CuPtSe₂ (C2/m) / r2SCAN+rVV10 / E_form -0.21 eV/atom
ZnMn3S4 (Pmn21) / r²SCAN / atomic volume 21.0 Å³ per atom
rhombohedral germanium(II) telluride, (01-12) facet / r2SCAN+rVV10 / surface energy γ 0.37 J/m²
AlVO(BO₃) (P2₁/c) / r2SCAN+U / energy relative to competing phases 17 meV atom⁻¹
NaAgFe₂S₄ (P2₁) / r²SCAN / atomic volume 21.9 Å³ per atom
CoGa₆O (P2₁/c) / r²SCAN (remark: the magnetic order is undecided) / maximum magnetic moment on an individual atom 0.49 Bohr magnetons / magnetic polarization J 0.00 T / absolute value of the spin polarization at EF 0.00 % / energy advantage of parallel spin alignment over the best alternative arrangement -2 meV per magnetic atom
Ac₂NI₃ (C2/m) / vdW-DF-cx / volumetric mass density 6.66 g/cc / energy relative to competing phases 52 meV atom⁻¹
MgV₃Si₂O₈ (C2/c) / r2SCAN+U / rigidity modulus 112 GPa / modulus of elasticity 282 GPa
Li₈AsCl₅ (P-6m2) / r2SCAN+rVV10 / volumetric mass density 1.94 g/cc / energy relative to competing phases 60 meV atom⁻¹ / cohesive energy Ec 3.30 eV/atom
ScRh3Ge (P4/nmm) / r²SCAN (remark: the magnetic order is undecided) / net magnetic moment μ 0.00 μ_B/atom
Cu₂NbO₃ (P-1) / r²SCAN / volumetric mass density 5.52 g/cc / energy relative to competing phases 110 meV atom⁻¹ / cohesive energy Ec 5.49 eV/atom / DOS at the Fermi level 0.08 per eV per atom
LaTaON₂ (lanthanum tantalum oxynitride) (Ima2) / r2SCAN+rVV10 / E_form -2.28 eV/atom
Li₆SrLa₄V₈O₂₄ (P2), (101) facet / r²SCAN / surface energy γ 1.23 J/m²
CoPd₃Cu₄ (Im-3m) / r²SCAN / volumetric mass density 10.17 g/cc / energy relative to competing phases 73 meV atom⁻¹ / cohesive energy Ec 4.11 eV/atom / DOS at the Fermi level 0.27 per eV per atom
LuV2O6 (P-1) / r2SCAN+U / volumetric mass density 5.89 g/cc / energy relative to competing phases 65 meV atom⁻¹
ZnNiZrO₅ (P-1) / r2SCAN+U / atomic volume 10.3 Å³ per atom